Computed values

[r2SCAN+rVV10] MnCr₂TeO₈ (space group Cmmm, #65), neutral O monovacancy (next to 2 Cr and 1 Te), 24-atom host supercell (remark: not the ground state): electronic density of states near the Fermi level (within about 0.4 eV) = 0.162 states/eV per atom, total spin moment ms of the cell = 18 Bohr magnetons, largest local spin magnetic moment μ_spin = 2.791 Bohr magnetons